Calculated properties

[DFT (r2SCAN)] the (10-18)[1-210] symmetric tilt grain boundary in hcp Ru: minimum Ru-Ru distance = 2.52 angstrom
[RPBE//rev-vdW-DF2] SiClI on the Si-terminated C49-TiSi₂(021) surface (a < c < b) (remark: the same calculation in rev-vdW-DF2 missed its lab check): ΔE_f [HCl(g)/SiH₄(g)/HI(g)/H₂(g) reference] = -1.56 eV
[HSE06 ΔSCF on r²SCAN+rVV10 geometries] α-cristobalite SiO2(101) with 4.9 single silanols per nm², C atom (in C2H6AlO; bonded to 3 H and C) of the adsorbed product of the step O-AlEt2* + H2O → O-AlEt(OH)* + C2H6 (earlier: AlEt3 monomer binds at O-H and loses Et as C2H6), coverage 0.61 per nm² (remark: its lab check passed, but had no case like this; the product may have lower forms): C 1s BE (vs. E_vac of the adsorbate-free surface, one-point calibration to experiment) = 289.83 eV
[transition-state theory on PBE0-D3(BJ)] gas-phase reaction CoCp(C2H4)2 + H2 → CoH(C2H4)2 + CpH (remark: not checked against measurements; the products need a change of spin; oxidative addition wasn't searched): base-10 logarithm of the per-molecule reaction rate in s⁻¹ at 200 °C and p(co-reactant) = 100 Pa = -16.0, base-10 logarithm of the per-molecule reaction rate in s⁻¹ at 300 °C and p(co-reactant) = 100 Pa = -12.3, base-10 logarithm of the per-molecule reaction rate in s⁻¹ at 400 °C and p(co-reactant) = 100 Pa = -9.7
[harmonic transition-state theory on optB88-vdW//rev-vdW-DF2] CH₂NH₂* → CH₂* + NH₂* on Mo(111) (remark: the same calculation in rev-vdW-DF2 missed its lab check on barriers): log₁₀ of the forward rate constant k_f (s⁻¹) at 200 °C = 5.8, log₁₀ of the forward rate constant k_f (s⁻¹) at 300 °C = 7.2, log₁₀ of the forward rate constant k_f (s⁻¹) at 400 °C = 8.2, lg(k_rev/s⁻¹) at 300 °C, site-normalised, unit coverages = -1.4
[optB86b-vdW] AP-stacked bilayer PtS₂ along the sliding path from AbC AcB to AbC BaC, P_⊥ = 1 GPa, sites bottom → top, anions uppercase (remark: not checked against measurements): lattice constant (fixed at the monolayer value) = 3.544 angstrom, change in the electrostatic potential step (top vacuum minus bottom vacuum) = -242.6 mV, switchable 2D sheet polarization (half the size of the change in dipole per area normal to the plane) = 1.074 pC/m, single-layer 2D elastic constant C11 = 86.7 N/m, single-layer 2D elastic constant C12 = 24.2 N/m
[DD-r²SCAN] sapphire (alumina), P on the Al site (P_Al), spin-polarized, total moment 0 μB at charge state +2 and 1 μB at charge state +1 (remark: one charge is never the lowest (negative U)): (+2/+1) defect level above the top of the valence band = 6.10 eV, (+2/+1) defect level below the bottom of the conduction band = 4.05 eV
[DFT (PBEsol)] Ru 6-mer on Si(111) with a complete CH₃ termination of one CH₃ on every top Si atom, lowest-energy isomer identified, without surface reaction (remark: the same calculation in r2SCAN+rVV10 missed its lab check; a much lower form may have been missed; rests on an intact structure that is metastable against reacting with the surface): ΔE of fission into supported clusters of size 4 and 2 = 6.86 eV